H6SeSBr2 (R3m, no. 160) was studied in rev-vdW-DF2 (remark: doubtful: it relaxed to a cell whose proportions differ from the given one's by over 8%), where its hole mass (harmonic mean over directions) equals 0.776 m_e, its shear modulus (Hill average) equals 8.41 GPa, its Young's modulus (Hill average) equals 21.53 GPa, its elastic constant C11 equals 39.54 GPa, its elastic constant C12 equals 13.60 GPa and its elastic constant C13 equals 12.57 GPa.
tristrontium aluminate (I4/mmm, no. 139) was studied in PBEsol, where its hole mass (harmonic mean over directions) equals 1.055 m_e, its shear modulus (Hill average) equals 73.70 GPa, its Young's modulus (Hill average) equals 186.1 GPa, its elastic constant C11 equals 206.2 GPa and its elastic constant C12 equals 139.9 GPa.
Within LDA, BaCaAl4Se4Te4 (C222, no. 21) is found to have a hole mass (harmonic mean over directions) of 0.570 m_e.
Hg2ZnS3 (Cmc21) was studied in WC (remark: doubtful: the gap is so narrow that the bands may be inverted), where its hole mass (harmonic mean over directions) equals 0.102 m_e.
Sn4Hg2SeS2Te3 (Pm, no. 6) was studied in mBJ (remark: doubtful), where its hole mass (harmonic mean over directions) equals 0.430 m_e.
Fr3HF2 (P-3m1) was studied in HSE06, where its hole mass (harmonic mean over directions) equals 6.981 m_e.
Within PBEsol, MgCu2SiSe3Te (Cm) is found to have a hole mass (harmonic mean over directions) of 0.298 m_e, a shear modulus (Hill average) of 23.02 GPa, a Young's modulus (Hill average) of 61.62 GPa, a Poisson's ratio (Hill average) of 0.338 and a longitudinal speed of sound in a polycrystal of 4.367 km/s.
SrTe3 (P-42_1m, no. 113) was studied in LDA, where its hole mass (harmonic mean over directions) equals 0.681 m_e.
AuCuF6 (P2_1/c, no. 14) was studied in HSE06 (remark: doubtful), where its hole mass (harmonic mean over directions) equals 0.239 m_e.
Within MS0, gold(I) iodide (C2/m, no. 12) (remark: doubtful) is found to have a hole mass (harmonic mean over directions) of 0.336 m_e.
Y4Cd2MgZnAs4O4 (I-42m, no. 121) was studied in MS-PBEl, where its hole mass (harmonic mean over directions) equals 0.389 m_e.
A sheet of CrS2 (R3m) (3 layers) was studied in LAK, where its hole mass (harmonic mean over directions) equals 1.776 m_e.
Within LDA, Sn2Pb3STe4 (Imm2, no. 44) (remark: doubtful: the gap is so narrow that the bands may be inverted) is found to have a hole mass (harmonic mean over directions) of 0.101 m_e.
MgIn2SeSTe2 (P1) was studied in r²SCAN (remark: doubtful), where its hole mass (harmonic mean over directions) equals 0.342 m_e.
Sr5N2S2 (C2/m, no. 12) was studied in TASK, where its hole mass (harmonic mean over directions) equals 2.575 m_e.
Within r2SCAN+rVV10, Ni2Ge3O8 (C2/m) (remark: doubtful) is found to have a hole mass (harmonic mean over directions) of 1.848 m_e.